Computed values

Calculations on EtSH adsorbed on bare Ir(111) (coverage 0.98 per nm², intact) with vdW-DF2 (remark: the same calculation in r2SCAN+rVV10 missed its lab check) yield an adsorbate binding energy Eb (more negative = stronger binding) of -1.01 eV.
Calculations on adsorbed Al(CH₃)₂ClF on Al/Ir-terminated IrAl(110) with rev-vdW-DF2 (remark: some starts fell apart, so it may be short-lived) yield a net QTAIM charge on the adsorbate of 0.11 e, an adsorbate-induced work function change, one adsorbate per 1.02 nm² of 0.10 eV and a highest unscaled harmonic adsorbate frequency ω_max of 3014 cm⁻¹.
Calculations on the reaction O-H* + MoO2Cl2 → O-MoO2Cl* + HCl at a full inhibitor layer of aniline (bound by aniline + OH* → C6H6N* + H2O; 3.4 per nm²), less one molecule per cell, on amorphous SiO2 with 4.1 OH per nm² (1.45 nm² cell, gas at 10 Pa) with transition-state theory on optB88-vdW//r2SCAN+rVV10 (remark: not checked against measurements; one patch of a glass that a learned potential made; the slab has a lower form; with estimated vibrations) yield an activation energy of the reaction from the adsorbed state, from the local Arrhenius slope at 400 °C of 0.96 eV, a log10 of the rate constant from the adsorbed state in s⁻¹ at 400 °C of 6.1, a log10 kr (reverse reaction, kr in s⁻¹) at 400 °C of 9.9 and a log10 of the probability of reaction per gas-surface collision at 400 °C of -6.2.
Calculations on SiF* dissociation to F* + Si* over Si-terminated NbSi₂(10-12) with RPBE//rev-vdW-DF2 (remark: the surface itself rearranges) yield an activation energy (Ea) relative to the adsorbed reactant state of 1.42 eV.
Calculations on the reaction Ru(CH2CHCHCH2)(PhEt)* → Ru(CH2CHCHCH)(PhEt)* + H* on Ru(0001) precovered with 0.6 PhEt per nm² (1.59 nm² cell, PhEt: ethylbenzene) with harmonic transition-state theory on r2SCAN+rVV10//rev-vdW-DF2 (remark: the same calculation in rev-vdW-DF2 missed its lab check on clean surfaces' barriers; may be too fast, as any rise to the separated fragments isn't counted) yield a log10 of the forward rate constant in s⁻¹ at 200 °C of 11.6, a log10 of the forward rate constant in s⁻¹ at 300 °C of 11.9, a log10 of the forward rate constant in s⁻¹ at 400 °C of 12.1 and a common logarithm of the reaction probability per surface collision from the gas phase at 300 °C, layer blocking not included of 0.0.
With r2SCAN-D4//ωB97X-D3(BJ), we obtain for the gas-phase ion-pair formation e⁻ + MoCpMe(CO) → MoMe(CO)⁺ + Cp⁻ + e⁻ (remark: not checked against measurements; a ground state's spin is unsure) a thermodynamic threshold (T = 0 K) of 9.07 eV.
With PBEsol on r2SCAN geometries, we obtain for an Ir atom occupying an Ni site in amorphous Ni₅₀Ta₅₀ (unweighted average over sites) (remark: the same calculation in r2SCAN missed its lab check; a learned potential made the glass; only 2 sites gave a value; sites were chosen for an easy hop of the host's atom) a Q − Q_self for the vacancy hop, with Ni as the self-diffusing atom (barrier difference less binding) of -0.02 eV.
With r²SCAN, we obtain for vacancy-trapped oxygen in Rh (metallic rhodium) in Fm-3m, #225 (vacancies in thermal equilibrium, H₂O and H₂ partial pressures of 1 bar each, neglecting compound formation) (remark: not checked against measurements) a log₁₀ ceq (dissolved O atoms per host atom, T = 100 °C) of -50.0, a log₁₀ ceq (dissolved O atoms per host atom, T = 400 °C) of -28.2 and a log₁₀ ceq (dissolved O atoms per host atom, T = 800 °C) of -17.9.
Calculations on Sr-site-substituted SrTiO₃ in the perovskite structure (5 Ba per 8 f.u.) (one SQS supercell, lattice and ions fully relaxed) with LDA (remark: not checked against measurements) yield an energy with respect to 0.375 SrTiO₃ + 0.625 BaTiO₃ in their perovskite phases of 14.8 meV per formula unit.
Calculations on HCl on 1 ML H-capped 4H-SiC(000-1) (one H atop each top C) (molecular adsorbate, areal density 1.02 nm⁻²) with r2SCAN+rVV10 yield a net atoms-in-molecules (Bader) charge on the adsorbate of -0.02 e and an adsorption-induced vacuum level shift of 0.44 eV.
Calculations on the band of the C-O stretch of CO bonded to Mo (the lower in wavenumber of 2 such; 4 modes per cell) at the reacting site after the step Mo(CO)6 → Mo(CO)5* + CO on β-Si₃N₄(0001) surface terminated with 6.0 NH₂ and 6.0 NH per nm² (cell area 1.5 nm²) with rev-vdW-DF2 (remark: the product may have lower forms) yield an average bond length for the stretching mode of 1.161 Å.
Calculations on Mo(CH₃C(CH₂)(CH₃)N)/Mo(321) with rev-vdW-DF2 yield a largest C-C bond length inside the adsorbate of 1.55 Å and a r(C–N) within the adsorbate of 1.48 Å.
With GGA-PBEsol, we obtain for Lu-doped wurtzite AlN with Lu on 16.7% of cation sites ((0001)-oriented film at +3% biaxial strain, single Al₄₀Lu₈N₄₈ special quasirandom structure) (remark: not checked against measurements) an open-circuit longitudinal sound velocity along the c axis of 7.55 km/s.
Calculations on the gas-phase dissociative electron attachment e⁻ + GeMeCl2 → GeMeCl + Cl⁻ with CCSD(T)//ωB97X-D3(BJ) (remark: not checked against measurements) yield a thermodynamic threshold (T = 0 K) of -0.97 eV.
With HSE06 (relaxed in HSE06) + transition-state theory with r2SCAN prefactors, we obtain for interstitial H in amorphous In-Ga-Zn oxide (In:Ga:Zn = 1:3:2) (168-atom sample no. 3) (remark: a learned potential made the glass; the activation energy is too high, to judge by measurements) a log10 of the defect diffusion coefficient in cm²/s for charge state +1 at 100 °C of -24.5, a log10 of the defect diffusion coefficient in cm²/s for charge state +1 at 200 °C of -19.7, a log10 of the defect diffusion coefficient in cm²/s for charge state +1 at 300 °C of -16.5 and a log10 of the defect diffusion coefficient in cm²/s for charge state +1 at 400 °C of -14.2.
Calculations on interstitial Mo in amorphous W₂N (initially placed in the largest voids and relaxed, averaged over sites) with r²SCAN (remark: not checked against measurements; a learned potential made the glass; the glass settled further at some sites) yield a solution energy referenced to bulk Mo of 0.63 eV.